Computed values

Task: estimate the r2SCAN result for Ti3NbTc4 in I4/mmm.
Answer: computed band-gap energy 0.00 eV

Task: estimate the r2SCAN result for Sr<sub>2</sub>AlSi<sub>2</sub>O<sub>6</sub>N in P-42<sub>1</sub>m.
Answer: V/N 13.3 Å³ per atom

Q: What does the study of doping limits (r²SCAN, against HSE06's band edges) give for ZrTiN<sub>2</sub>S in P6<sub>3</sub>mc?
A: The E<sub>F</sub> − E<sub>V</sub> at the p-type doping limit is 0.11 eV and the n-type dopability limit below the conduction-band minimum (CBM) is -0.57 eV.

Task: estimate the r2SCAN result for NaY<sub>2</sub>OF<sub>5</sub> in P3m1.
Answer: V/N 13.5 Å³ per atom